Crystal & Symmetry & Functional & Remark & Enthalpy of mixing ΔH$_{mix}$ from the Pca21 end members PdSeS and PdTeS [meV atom⁻¹] \\
\hline
Pd2TeSeS2 & Pc & LDA & doubtful: it includes the strain energy of another functional's geometry & 10.48 \\